Simulation summary

MgAg2SiTe4 in I-42m (-1.5% uniaxial strain along [110]) was studied in LDA, where its electron band mass equals 0.09 m₀.
SiIBr2 in C2/m was studied in r²SCAN+D3(BJ), where its electron band mass equals 1.09 m₀.
SiF4 in C2/c was studied in r²SCAN+rVV10, where its electron band mass equals 0.62 m₀.
Within r²SCAN, Zn2Ge2AsP2Sb in P1 (remark: doubtful) is found to have an electron band mass of 0.08 m₀.